Sr3PtSn3 in P-1, #2, germanium atom occupying a tin lattice site (next to 1 Pt and 1 Sn), 1 in 12 by HSE => substitution energy E_sub 0.2 eV
HfAuIn in F-43m, #216, silver atom occupying a gold lattice site, 1 in 16 by PET-OMat-S (machine-learned potential) => substitution energy E_sub 1.3 eV
MgHf2C in R3m, Cl substituting for C, 1 in 7 by HSE => substitution energy E_sub 1.8 eV
TiMoSe2Te2 in P3m1, #156, arsenic atom occupying a selenium lattice site (next to 3 Ti), 1 in 8 by rev-vdW-DF2 => substitution energy E_sub 1.5 eV
Cd6S2Se3Te in Cm, #8, bismuth atom occupying a selenium lattice site (site 2 of 3), 1 in 9 by PET-OMat-S (machine-learned potential) => substitution energy E_sub 2.3 eV
ordered Hf1.5Zr0.5N in P-3m1, #164, oxygen atom occupying a nitrogen lattice site (next to 6 Hf), 1 in 12 by r²SCAN+rVV10 => substitution energy E_sub -1.4 eV
RuAl5 in I4/mcm, Pt substituting for Ru, 1 in 8 by LDA (remark: doubtful: it includes the strain energy of another functional's geometry) => substitution energy E_sub -1.1 eV
Au9Ga2Bi in P6/mmm, #191, silicon atom occupying a gallium lattice site, 1 in 6 by r²SCAN+D3(BJ)-ATM => substitution energy E_sub 0.8 eV
YPt2Ge in Pnma, #62, indium atom occupying a germanium lattice site, 1 in 8 by GGA-PBEsol => substitution energy E_sub 0.9 eV
TiTaWMo in F-43m, #216, rhenium atom occupying a molybdenum lattice site, 1 in 8 by r²SCAN+rVV10 => substitution energy E_sub -0.8 eV
MoMnGaC in P-3m1, #164, tin atom occupying a gallium lattice site, 1 in 8 by r²SCAN => substitution energy E_sub 0.9 eV
rhombohedral perovskite LaCuO3, manganese atom occupying a copper lattice site, 1 in 8 by r²SCAN (remark: doubtful: the cells may be in different spin or electronic states, so their differences needn't come from the stated change) => substitution energy E_sub -5.2 eV
In4AlAs3Sb2 in P1, #1, lead atom occupying an indium lattice site (site 2 of 4), 1 in 12 by LDA (remark: doubtful: it includes the strain energy of another functional's geometry) => substitution energy E_sub 1.1 eV
L1₂-ordered Pt3Ag, strontium atom occupying a silver lattice site, 1 in 8 by PET-MAD-S 1.6 (machine-learned potential) => substitution energy E_sub -1.0 eV
Ba5Hf4S13 in I4/mmm, #139, lead atom occupying a barium lattice site (site 2 of 3), 1 in 10 by r²SCAN => substitution energy E_sub 4.7 eV
BaPtZnIn in R3m, Al substituting for Pt, 1 in 8 by MACE-MPA-0 (machine-learned potential) => substitution energy E_sub 1.3 eV
Ca4Sn3GeN8 in R-3m, #166, bismuth atom occupying a tin lattice site, 1 in 6 by GGA-PBEsol => substitution energy E_sub 2.6 eV
Cu3NbS2Te2 in Cmm2, #35, oxygen atom occupying a sulfur lattice site, 1 in 8 by GGA-PBEsol => substitution energy E_sub -0.7 eV
CuPS3 in P42/mnm, #136, antimony atom occupying a phosphorus lattice site, 1 in 8 by HSE => substitution energy E_sub 1.0 eV
1T-TaS2, platinum atom occupying a tantalum lattice site, 1 in 9 by optB88-vdW (remark: doubtful: it includes the strain energy of another functional's geometry) => substitution energy E_sub 3.0 eV
KNa2VO4 in I-42m, #121, mercury atom occupying a sodium lattice site, 1 in 8 by r²SCAN+D3(BJ)-ATM => substitution energy E_sub 3.9 eV
CrMnFeGa in F-43m, W substituting for Mn, 1 in 8 by GGA-PBEsol => substitution energy E_sub 1.5 eV
γ′-TaCo3, hafnium atom occupying a tantalum lattice site, 1 in 8 by HSE => substitution energy E_sub -0.1 eV
ZrTeS4 in Pmn21, #31, phosphorus atom occupying a sulfur lattice site (site 1 of 4), 1 in 16 by r²SCAN+D3(BJ) => substitution energy E_sub 2.5 eV
Sc3SbSe2 in C2/c, #15, sulfur atom occupying a selenium lattice site (site 1 of 2), 1 in 12 by r²SCAN+SOC (remark: doubtful: it includes the strain energy of another functional's geometry) => substitution energy E_sub -0.6 eV
Ba2RhBiN in P4/mmm, #123, oxygen atom occupying a nitrogen lattice site, 1 in 6 by SOGGA (remark: doubtful: it includes the strain energy of another functional's geometry) => substitution energy E_sub -2.3 eV
TaTi2Sn2Se10 in P3m1, P substituting for Se (site 9 of 10), 1 in 30 by TM (remark: doubtful: it includes the strain energy of another functional's geometry) => substitution energy E_sub 1.5 eV
Ca2CdAsSb in Cmc21, #36, aluminum atom occupying a cadmium lattice site, 1 in 6 by MACE-MPA-0 (machine-learned potential) => substitution energy E_sub 0.0 eV
Hf2ZrTi3N6 in P3m1, #156, vanadium atom occupying a hafnium lattice site (site 2 of 2), 1 in 8 by MACE-MPA-0 (machine-learned potential) => substitution energy E_sub 1.6 eV
YAl6 in P4/nbm, La substituting for Y, 1 in 4 by WC (remark: doubtful: it includes the strain energy of another functional's geometry) => substitution energy E_sub -0.1 eV
Ti2GaC MAX phase in P63/mmc, W substituting for Ti, 1 in 16 by HSE => substitution energy E_sub 1.0 eV
Hf3AlCN in P-3m1, Si substituting for C, 1 in 8 by r²SCAN (remark: doubtful) => substitution energy E_sub 3.9 eV